Computed values

Calculations on a surface Ga atom (bonded to 3 O, and to F of the adsorbate; 0.1 Å below the adsorbate-free surface's top heavy atom) beside reacted SiF4 (split into F3Si (on Ga and O) and F (on Ga)) on bare β-Ga2O3(010) (coverage 0.73 per nm²) with HSE06 ΔSCF on r2SCAN+rVV10 geometries (remark: its lab check passed, but had no case like this; the surface is metastable, as it has a lower form; other products may be lower) yield a Ga 2p3/2 binding energy shift relative to the substrate peak of 0.15 eV.